First-principles data

## Ba3ZnP2S (P4/mmm)
PBE+D3(BJ) results
ΔEf: -1.29 eV atom⁻¹

## Sr3MgPtO6 (R-3c), uniaxially strained by -0.8% along [1-100]
revPBE results
remark: doubtful
conduction-band effective mass: 3.76 m_e

## SnGeSi2O8 (C2), -1% biaxial strain in the (010) plane
DFT-r2SCAN results
E(ε) − E(0): 0.651 meV/atom
average of the two in-plane principal stresses (tension taken as positive): -0.374 GPa

## RbKAl2H8 (Cmmm)
r2SCAN+rVV10 results
conduction-band effective mass: 0.41 m_e

## InGaN2 (P3m1)
PW91 results
remark: doubtful: it includes the strain energy of another functional's geometry
ΔEf: -0.13 eV atom⁻¹

## SrFePbBi (I4/mmm)
DFT (LDA) results
remark: not the ground state
mean density of states in a window of roughly ±0.2 eV centred on EF: 1.208 states/eV per atom
spin polarisation near the Fermi level: -46.02 %
largest local spin magnetic moment μ_spin: 2.453 μB

## Cd4Te3Se (P-43m)
PET-MAD-S 1.6 (machine-learned potential) results
volume: 33.6 Å3/atom

## Ti4CN3 (Cmmm), (100)-plane biaxial strain: +1%
AM05 results
calculated E_gap: 0.00 eV

## AgAuS (Cmcm)
DFT-PBE results
remark: doubtful: it relaxed to a cell whose proportions differ from the given one's by over 8%
conduction-band effective mass: 0.18 m_e

## GaAlSb2 (P-4m2)
DFT-PBEsol results
Hill shear modulus: 30.12 GPa
Hill-averaged Young's modulus: 75.96 GPa
elastic tensor component C11: 98.74 GPa
elastic tensor component C12: 21.49 GPa
elastic tensor component C13: 38.94 GPa

## TiTaO4 (Pmn21)
vdW-DF results
volume: 11.8 Å3/atom

## Cs4KF5 (C2/m)
DFT-PBEsol results
conduction-band effective mass: 0.41 m_e

## Sb2STe2 (R3m)
DFT (LDA) results
lowest zone-centre optic mode frequency (negative when imaginary): 54.12 cm⁻¹

## TaVO5 (Cmmm), at 3 GPa
DFT-r2SCAN results
a-axis lattice constant: 7.257 Å
unit cell dimension b: 9.028 Å
unit-cell edge length c: 7.155 Å
theoretical density: 4.419 g/cc
average nearest-neighbor distance: 1.815 Å
minimum first-shell distance around O: 1.763 Å

## W3MoSe8 (Pmm2), uniaxially strained by +3% along [010]
GFN1-xTB (tight binding) results
remark: doubtful
directionally averaged hole effective mass (harmonic mean): 1.203 m_e

## InAl2P2As (Imm2)
DFT-PBEsol results
lowest zone-centre optic mode frequency (negative when imaginary): 77.05 cm⁻¹

## HfGeSi2O8 (Pmmm)
optB86b-vdW results
calculated E_gap: 1.79 eV

## MoFeNi (P3m1)
PET-OMat-S (machine-learned potential) results
volume: 12.9 Å3/atom

## Cr2Fe2C (P4/mmm), uniaxially strained by +2% along [001]
MACE-MPA-0 (machine-learned potential) results
E(ε) − E(0): 4.663 meV/atom
axial stress under uniaxial loading (tensile positive): 6.880 GPa

## LuNbO4 (P21)
SevenNet-0+D3(BJ) (machine-learned potential) results
volume: 11.7 Å3/atom

## AgNi (P4/mmm), uniaxially strained by +2.4% along [001]
EAM (force field) results
E(ε) − E(0): 1.386 meV/atom
axial stress under uniaxial loading (tensile positive): 1.348 GPa

## Hf3Ti3N4O6 (Cm), (001)-plane biaxial strain: +2.4%
DFT-PBEsol results
E(ε) − E(0): 17.36 meV/atom
average of the two in-plane principal stresses (tension taken as positive): 9.152 GPa

## Mg4As2S (P3m1), P3m1 order with 25% unlike pairs
DFT-PBEsol results
ΔEf: -0.54 eV atom⁻¹

## HfTiNb2C2N2 (P3m1)
AM05 results
volume: 10.7 Å3/atom